DFT results

Q: What does DFT-r2SCAN give for a neutral N vacancy in MgHf5N5 [C2/m] (μ_N at the N-rich limit)?
A: The defect formation energy is 4.18 eV.

Q: What does DFT-r2SCAN give for the (11-21) face of Hf6C [P-31m]?
A: The surface energy is 2.13 J/m².

Q: What does DFT-r2SCAN give for the (031) face of KTaO3 [Pnma] (remark: perhaps lowered by a distortion)?
A: The surface energy is 0.23 J/m².

Q: What does r2SCAN+rVV10 give for Sc8C3OS4 [R-3m]?
A: The volume is 14.8 Å³ per atom.

Q: What does r2SCAN+U give for the (001) surface of NaV2O4 [C2/c] (on: anion)?
A: The adsorption energy of H on an anion is -0.54 eV.

Task: estimate the DFT-r2SCAN result for Hf2ZrSi2 [P4/mbm].
Answer: net moment 0.00 μB per atom

Task: estimate the r2SCAN+rVV10 result for CuMnTe4 [P21/c].
Answer: volume 25.4 Å³ per atom

Task: estimate the r2SCAN+rVV10 result for ordered Mg0.25Zn0.75Te [P-4m2].
Answer: density 5.16 g/cm³, energy above competing phases 12 meV/atom and cohesive energy 2.76 eV/atom